Calculated properties

With r²SCAN, against HSE06's band edges, we obtain for Ne in an interstitial position (Ne(i)) in orthorhombic beryllium silicon nitride [Pna21] an E_C − E_D of 5.01 eV and a distance of the deepest charge transition level from the closer band edge of 1.49 eV.

Calculations on BaLaPd2 [P21/m] with r²SCAN yield a magnetic moment of 0.00 μ_B/atom.

Calculations on P at the S position (P(S)) in Rb5Li4CuMg2Zn3TeS9 [Imm2] with r²SCAN+rVV10, against HSE06's band edges yield a distance of the deepest charge transition level from the closer band edge of 0.22 eV and a dopant acceptor ionization energy E_A − E_V of 0.22 eV.

With r²SCAN, we obtain for Zr3O [P63/mcm] a magnetic moment of 0.00 μ_B/atom.